ordered Hf₀.₅Zr₀.₅O₂ in #7, Sc–Ta defect pair (Sc(Hf)–Ta(Hf)), polar orthorhombic phase, Hf and Zr in alternate (001) planes, charge +1, spin 1/2, about C1 symmetry, nucleus: Hf with 7 O at 2.04 to 2.25 Å, 2.25 Å from the atom with the most spin; HSE (remark: the isotropic part lacks core polarization); ¹⁷⁷Hf principal hyperfine coupling constant (smallest in magnitude) -14.1 MHz; ¹⁷⁷Hf principal hyperfine coupling constant (middle by magnitude) -15.2 MHz; largest-magnitude principal value of the ¹⁷⁷Hf hyperfine tensor -16.5 MHz
monoclinic hafnia in #14, Ta–H defect pair (Ta(Hf)–Hᵢ), charge +1, spin 1/2, about C1 symmetry, nucleus: Hf with 7 O at 2.04 to 2.24 Å, 3.37 Å from the atom with the most spin; HSE (remark: hardly checked against measurements for such a metal; this charge is never the stable one; the isotropic part lacks core polarization); ¹⁷⁷Hf principal hyperfine coupling constant (smallest in magnitude) 22.1 MHz; ¹⁷⁷Hf principal hyperfine coupling constant (middle by magnitude) 23.4 MHz; largest-magnitude principal value of the ¹⁷⁷Hf hyperfine tensor 23.9 MHz